DFT results

[HSE06 on r2SCAN geometries] amorphous InGaZnO4, In atom (neighbours O at 2.01, 2.07, 2.12, 2.18 and 2.44 Å; nearest metal Zn at 3.00 Å; 4.78 Å from the defect) at an O vacancy (charge +1; the missing O was bonded to 2 In and 1 Zn; nearest metals In at 1.9 Å, In at 2.2 Å, Zn at 2.5 Å, Ga at 3.4 Å and Ga at 3.6 Å) (remark: a learned potential made the glass; this form is never the stable one in HSE06): s-projected atomic spin population (PAW sphere) = 0.001 electrons, l = 1 projected spin population in the atom's PAW augmentation sphere = 0.000 electrons, on-site d spin population (PAW sphere) = 0.000 electrons
[HSE06 on r2SCAN geometries] gallium zinc oxide (amorphous, 1 Ga per 1 Zn), Ga atom (neighbours O at 1.83, 1.86, 1.86 and 1.87 Å; nearest metal Zn at 2.90 Å; 2.58 Å from the defect) at interstitial H (charge 0; as H on metal; nearest metals Zn at 1.7 Å, Zn at 2.4 Å, Ga at 2.6 Å, Zn at 2.9 Å and Ga at 3.0 Å) (remark: a learned potential made the glass; this form is never the stable one in HSE06): s-projected atomic spin population (PAW sphere) = -0.001 electrons, l = 1 projected spin population in the atom's PAW augmentation sphere = -0.002 electrons, on-site d spin population (PAW sphere) = 0.000 electrons
[HSE06 on r2SCAN geometries] amorphous oxide with a metal composition of In:Ga:Zn = 2:1:2, O atom (neighbours Ga at 1.88 Å (which has 3 O), In at 2.17 Å (5 O), In at 2.18 Å (6 O), Zn at 2.44 Å (6 O); 3.19 Å from the defect) at an O vacancy holding one H (charge 0; as H on metal; the missing O was bonded to 3 In and 1 Ga; nearest metals Ga at 1.8 Å, In at 2.4 Å, In at 2.5 Å, In at 2.6 Å and Ga at 3.4 Å) (remark: a learned potential made the glass; it may ionize in a larger cell; this form is never the stable one in HSE06): s-projected atomic spin population (PAW sphere) = 0.006 electrons, l = 1 projected spin population in the atom's PAW augmentation sphere = 0.052 electrons
[LAK on r2SCAN geometries] amorphous In-Ga-Zn oxide (In:Ga:Zn = 3:2:1), O atom (neighbours Ga at 1.83 Å (which has 3 O), Zn at 1.98 Å (4 O), In at 2.17 Å (6 O); 3.24 Å from the defect) at an O vacancy (charge +1; the missing O was bonded to 2 In and 2 Ga; nearest metals Ga at 1.8 Å, Ga at 1.9 Å, In at 2.2 Å, In at 2.4 Å and Ga at 3.5 Å) (remark: a learned potential made the glass; this form is never the stable one in HSE06): s-projected atomic spin population (PAW sphere) = 0.004 electrons, l = 1 projected spin population in the atom's PAW augmentation sphere = 0.064 electrons
[r2SCAN] non-crystalline Ga2O3, O atom (neighbours Ga at 1.81 Å (which has 4 O), Ga at 1.87 Å (5 O), Ga at 2.01 Å (5 O); 2.74 Å from the defect) at an O vacancy holding one H (charge 0; as H on metal; the missing O was bonded to 2 Ga; nearest metals Ga at 1.2 Å, Ga at 2.2 Å, Ga at 3.2 Å, Ga at 3.5 Å and Ga at 3.5 Å) (remark: a learned potential made the glass; this form is never the stable one in HSE06): s-projected atomic spin population (PAW sphere) = 0.004 electrons, l = 1 projected spin population in the atom's PAW augmentation sphere = 0.028 electrons
[HSE06 on r2SCAN geometries] amorphous In-Zn oxide (In:Zn = 1:5), Zn atom (neighbours O at 1.97, 2.02, 2.03 and 2.10 Å; H at 1.67 Å; nearest metal Zn at 2.73 Å; 1.67 Å from the defect) at interstitial H (charge 0; as H on metal; nearest metals Zn at 1.7 Å, Zn at 1.7 Å, Zn at 2.5 Å, Zn at 2.9 Å and Zn at 3.0 Å) (remark: a learned potential made the glass; the structure isn't a minimum in HSE06; this form is never the stable one in HSE06): s-projected atomic spin population (PAW sphere) = -0.009 electrons, l = 1 projected spin population in the atom's PAW augmentation sphere = 0.017 electrons, on-site d spin population (PAW sphere) = 0.068 electrons
[HSE06 on r2SCAN geometries] gallium zinc oxide (amorphous, 5 Ga per 1 Zn), H atom (neighbours Ga at 1.56 Å (which has 3 O), Zn at 1.98 Å (4 O), Zn at 2.03 Å (4 O); nearest O at 2.36 and 2.45 Å) at an O vacancy holding one H (charge 0; as H on metal; the missing O was bonded to 2 Ga and 2 Zn; nearest metals Zn at 1.8 Å, Ga at 1.9 Å, Zn at 2.2 Å, Ga at 2.3 Å and Ga at 3.2 Å) (remark: a learned potential made the glass; this form is never the stable one in HSE06): s-projected atomic spin population (PAW sphere) = 0.002 electrons
[HSE06 on r2SCAN geometries] amorphous oxide with a metal composition of In:Ga:Zn = 1:2:1, Ga atom (neighbours O at 1.84, 1.91 and 1.96 Å; nearest metal Zn at 2.84 Å; 1.71 Å from the defect) with the most spin in its sphere at an O vacancy (charge +1; the missing O was bonded to 1 In and 2 Ga; nearest metals Ga at 1.7 Å, In at 2.7 Å, Ga at 2.9 Å, Ga at 3.0 Å and Zn at 3.1 Å) (remark: a learned potential made the glass; this form is never the stable one in HSE06): s-projected atomic spin population (PAW sphere) = 0.190 electrons, l = 1 projected spin population in the atom's PAW augmentation sphere = 0.134 electrons, on-site d spin population (PAW sphere) = 0.001 electrons
[LAK on r2SCAN geometries] amorphous In-Ga-Zn oxide (In:Ga:Zn = 1:1:2), In atom (neighbours O at 2.11, 2.12, 2.13, 2.21 and 2.32 Å; nearest metal Zn at 3.10 Å; 2.49 Å from the defect) at an O vacancy (charge +1; the missing O was bonded to 2 In and 2 Zn; nearest metals Zn at 1.8 Å, In at 2.2 Å, In at 2.5 Å, Zn at 2.6 Å and Ga at 3.3 Å) (remark: a learned potential made the glass; this form is never the stable one in HSE06): s-projected atomic spin population (PAW sphere) = 0.012 electrons, l = 1 projected spin population in the atom's PAW augmentation sphere = 0.008 electrons, on-site d spin population (PAW sphere) = 0.006 electrons
[LAK on r2SCAN geometries] indium gallium oxide (amorphous, 2 In per 1 Ga), In atom (neighbours O at 2.12, 2.18, 2.23, 2.24 and 2.32 Å; nearest metal Ga at 3.39 Å; 2.28 Å from the defect) at an O vacancy (charge +1; the missing O was bonded to 1 In and 2 Ga; nearest metals Ga at 1.8 Å, Ga at 2.1 Å, In at 2.3 Å, In at 3.1 Å and In at 3.5 Å) (remark: a learned potential made the glass; it may ionize in a larger cell; this form is never the stable one in HSE06): s-projected atomic spin population (PAW sphere) = 0.027 electrons, l = 1 projected spin population in the atom's PAW augmentation sphere = 0.013 electrons, on-site d spin population (PAW sphere) = 0.005 electrons
[LAK on r2SCAN geometries] amorphous oxide with a metal composition of In:Ga:Zn = 1:3:2, Zn atom (neighbours O at 1.91, 2.00 and 2.04 Å; nearest metal In at 3.05 Å; 1.99 Å from the defect) at an O vacancy (charge +1; the missing O was bonded to 1 In and 2 Zn; nearest metals In at 2.0 Å, Zn at 2.0 Å, Zn at 2.5 Å, In at 3.4 Å and In at 3.4 Å) (remark: a learned potential made the glass; this form is never the stable one in HSE06): s-projected atomic spin population (PAW sphere) = 0.030 electrons, l = 1 projected spin population in the atom's PAW augmentation sphere = 0.030 electrons, on-site d spin population (PAW sphere) = 0.008 electrons
[r2SCAN] gallium zinc oxide (amorphous, 1 Ga per 5 Zn), Zn atom (neighbours O at 1.91, 1.94, 1.97 and 2.02 Å; nearest metal Zn at 2.97 Å; 3.43 Å from the defect) at an O vacancy (charge +1; the missing O was bonded to 2 Ga and 1 Zn; nearest metals Ga at 1.6 Å, Zn at 1.8 Å, Ga at 2.1 Å, Zn at 3.4 Å and Zn at 3.4 Å) (remark: a learned potential made the glass; this form is never the stable one in HSE06): s-projected atomic spin population (PAW sphere) = -0.002 electrons, l = 1 projected spin population in the atom's PAW augmentation sphere = -0.003 electrons, on-site d spin population (PAW sphere) = 0.002 electrons